First-principles data

Q: What does r2SCAN give for In3Se2 (Fdd2)?
A: The near-Fermi-level density of states (DOS, window half-width ≈ 0.4 eV) is 0.213 states/eV per atom.